Calculated properties

monoclinic hafnium oxide (P2_1/c), Y substituting for Hf neighboring Ta substituting for Hf (Y_{Hf}–Ta_{Hf}), most favourable atomic arrangement for each defect charge | HSEsol (remark: not checked against measurements) | relaxation volume ΔV_rel of the 0 charge state: 2.9 Å³ | slope of the defect formation energy versus biaxial strain in the (001) plane (tensile positive) for charge state 0: -54 meV/% | strain derivative of the defect formation energy under uniaxial tension along [100], charge state 0: -19 meV/%
cubic calcium fluoride, Al interstitial (Al_{i}), in the lowest-energy configuration along its migration path | DFT-HSE06 (remark: a rival form or path lies close; not checked against measurements) | relaxation volume for q = +1, E_F at the VBM: 25.1 Å³ | relaxation volume (charge state +1, electron reservoir at the CBM): 37.3 Å³
rhombohedral LaAlO3 (R-3c), Ni on Al's site, in its lowest form at each charge | DD-r2SCAN (remark: rough, as the host's stress is far from linear; not checked against measurements) | relaxation volume for q = -1, E_F at the VBM: 7.4 Å³ | relaxation volume (charge state -1, electron reservoir at the CBM): 8.7 Å³
tetragonal TiAl3 (titanium trialuminide) (I4/mmm), He trapped at a vacancy of Ti, He in 12-fold Al coordination | DFT-r2SCAN (remark: rough, from a coarse k-mesh) | trace of the relaxation volume tensor: 0.9 Å³
sapphire (alumina), N substituting for O neighboring Ge substituting for Al (N_{O}–Ge_{Al}), most favourable atomic arrangement for each defect charge | DD-r2SCAN (remark: not checked against measurements) | relaxation volume for q = +1, E_F at the VBM: 3.6 Å³ | relaxation volume (charge state +1, electron reservoir at the CBM): 11.7 Å³
theta-tantalum nitride (P-6m2), Ta vacancy neighboring Ag substituting for Ta (V_{Ta}–Ag_{Ta}), in the lowest-energy configuration along its migration path | RPBE (remark: not checked against measurements) | trace of the relaxation volume tensor: -0.6 Å³
zinc-blende AlAs (F-43m), Cr on Al's site, in its lowest form at each charge | DFT-r2SCAN (remark: not checked against measurements) | relaxation volume ΔV_rel of the 0 charge state: 0.7 Å³ | minimum dE_f/dε over defect orientations for biaxial tensile strain in the (001) plane, charge state 0: -38 meV/% | upper bound over defect orientations of the formation energy change per unit tensile biaxial strain in the (001) plane, defect charge 0: 14 meV/% | lowest slope of formation energy vs. tensile strain among defect orientations, uniaxial stress along [110], charge 0: -50 meV/% | strain derivative of the defect formation energy for uniaxial stress along [110] (tensile strain positive), charge state 0, maximum over defect orientations: 13 meV/%
3C-silicon carbide, Si vacancy neighboring N substituting for C (V_{Si}–N_{C}), most favourable atomic arrangement for each defect charge | DFT-HSE06 (remark: the spin is unsure; not checked against measurements) | relaxation volume ΔV_rel of the 0 charge state: 0.8 Å³ | minimum dE_f/dε over defect orientations for biaxial tensile strain in the (001) plane, charge state 0: -29 meV/% | upper bound over defect orientations of the formation energy change per unit tensile biaxial strain in the (001) plane, defect charge 0: -9 meV/% | lowest slope of formation energy vs. tensile strain among defect orientations, uniaxial stress along [110], charge 0: -38 meV/% | strain derivative of the defect formation energy for uniaxial stress along [110] (tensile strain positive), charge state 0, maximum over defect orientations: 27 meV/%